First-principles data

Q: What does r2SCAN meta-GGA give for half-Heusler GaLiSn?
A: The formation energy is -0.31 eV per atom.

Task: estimate the DFT (PBEsol) result for PdTa6Te in Cmcm, orthorhombic.
Answer: formation energy -0.12 eV per atom